Calculated properties

- P4/nmm HfSiS(001) on Pnma TlF3(010): r²SCAN+rVV10 with HSE06 band edges (remark: this method failed a lab check: a barrier's change between two metals on one substrate) electron injection barrier -0.691 eV, hole injection barrier 3.93 eV
- Fm-3m Ag(111) on P63/mmc LiO(11-20), fit 3: r²SCAN+rVV10 with HSE06 band edges (remark: this method failed a lab check: a barrier's change between two metals on one substrate) electron injection barrier 1.51 eV, hole injection barrier 2.85 eV